Computed values

Q: What does r2SCAN on HSE06 geometries give for Hf-site Fe in monoclinic HfO2 (P21/c, #14) (charge +1, spin 5/2, about C1 symmetry, nucleus: O with 1 Fe at 1.80 Å and 2 Hf at 2.15 to 2.19 Å, 1.8 Å from the atom with the most spin) (remark: in a test radical the isotropic part was over 25% off the all-electron value)?
A: The isotropic hyperfine parameter a for ¹⁷O is -8.24 MHz and the electron–nuclear dipolar coupling constant T for ¹⁷O (A∥ = A_iso + 2T) is -4.43 MHz.

Task: estimate the DD-PBE0 on HSE06 geometries result for La-site Al in A-type La2O3 (charge -1, spin 1/2, about Cs symmetry, nucleus: O with 4 La at 2.32 to 2.43 Å, 2.43 Å from the atom with the most spin, mean of 2 alike) (remark: the cell is far too small for this state).
Answer: isotropic hyperfine parameter a for ¹⁷O -1.95 MHz, electron–nuclear dipolar coupling constant T for ¹⁷O (A∥ = A_iso + 2T) -3.90 MHz, electric quadrupole interaction constant eQV_zz/h of O-17 0.94 MHz and site spin magnetisation (Voronoi-cell integration) 0.075 electrons

Q: What does PBEsol on HSE06 geometries give for Ga-site Co in monoclinic Ga2O3 (charge -1, spin 3/2, on the Ga site with 6 O at a mean 2.00 Å, about Cs symmetry, nucleus: O with 3 Ga at 1.84 to 2.03 Å and 1 Co at 2.09 Å, 2.09 Å from the atom with the most spin, mean of 3 alike)?
A: The isotropic hyperfine parameter a for ¹⁷O is -12.8 MHz, the electron–nuclear dipolar coupling constant T for ¹⁷O (A∥ = A_iso + 2T) is -3.16 MHz and the site spin magnetisation (Voronoi-cell integration) is 0.052 electrons.

Task: estimate the DFT-HSE06 result for a B–Cu defect pair (B(Si)–Cu(i)) in α-quartz SiO2 (charge +1, spin 1/2, about C1 symmetry, nucleus: O with 1 B at 1.54 Å, 1 Si at 1.66 Å and 1 Cu at 2.00 Å, 2.0 Å from the atom with the most spin).
Answer: isotropic hyperfine parameter a for ¹⁷O -51.5 MHz, electron–nuclear dipolar coupling constant T for ¹⁷O (A∥ = A_iso + 2T) -12.3 MHz, electric quadrupole interaction constant eQV_zz/h of O-17 6.62 MHz, nuclear quadrupole coupling asymmetry η 0.48, site spin magnetisation (Voronoi-cell integration) 0.066 electrons and site-projected net spin of s character (PAW sphere) 0.006 electrons

Q: What does DFT-HSE06 give for O-site F in cubic Y2O3 (charge 0, spin 1/2, about C1 symmetry, nucleus: O with 4 Y at 2.21 to 2.29 Å, 2.21 Å from the atom with the most spin) (remark: this charge is never the stable one)?
A: The isotropic hyperfine parameter a for ¹⁷O is -12.8 MHz, the electron–nuclear dipolar coupling constant T for ¹⁷O (A∥ = A_iso + 2T) is -3.54 MHz, the electric quadrupole interaction constant eQV_zz/h of O-17 is 0.77 MHz, the nuclear quadrupole coupling asymmetry η is 0.84, the site spin magnetisation (Voronoi-cell integration) is 0.059 electrons and the site-projected net spin of s character (PAW sphere) is 0.001 electrons.

Q: What does DFT-HSE06 give for In-site Co in bixbyite In2O3 (Ia-3, #206) (charge +1, spin 1/2, on the In site with 6 O at a mean 2.18 Å, about S6 symmetry, nucleus: O with 4 In at 2.12 to 2.24 Å, 4.06 Å from the atom with the most spin, mean of 6 alike)?
A: The isotropic hyperfine parameter a for ¹⁷O is -1.18 MHz, the electron–nuclear dipolar coupling constant T for ¹⁷O (A∥ = A_iso + 2T) is -0.48 MHz, the electric quadrupole interaction constant eQV_zz/h of O-17 is -1.38 MHz, the nuclear quadrupole coupling asymmetry η is 0.71, the site spin magnetisation (Voronoi-cell integration) is 0.001 electrons and the p-orbital spin population in the atom's PAW sphere is 0.001 electrons.

Task: estimate the DD-PBE0 on HSE06 geometries result for As on O's site in alpha-Al2O3 (R-3c) (charge 0, spin 1/2, about C2 symmetry, nucleus: O with 4 Al at 1.88 to 1.98 Å, 2.77 Å from the atom with the most spin, mean of 2 alike).
Answer: isotropic hyperfine parameter a for ¹⁷O -53.6 MHz, electron–nuclear dipolar coupling constant T for ¹⁷O (A∥ = A_iso + 2T) -9.10 MHz, electric quadrupole interaction constant eQV_zz/h of O-17 2.04 MHz and site spin magnetisation (Voronoi-cell integration) 0.069 electrons

Q: What does r2SCAN on HSE06 geometries give for a Hf–vacancy defect pair (Hf(In)–V(Zn)) in InGaZnO4 (indium gallium zinc oxide) (P2/m, #10) (Ga and Zn ordered in rows, charge 0, spin 1/2, on the In site with 6 O at a mean 2.19 Å, about C1 symmetry, nucleus: O with 1 Hf at 2.00 Å and 2 In at 2.11 Å, 3.06 Å from the atom with the most spin) (remark: this charge is never the stable one; in a test radical the isotropic part was over 25% off the all-electron value)?
A: The isotropic hyperfine parameter a for ¹⁷O is -11.0 MHz and the electron–nuclear dipolar coupling constant T for ¹⁷O (A∥ = A_iso + 2T) is -7.63 MHz.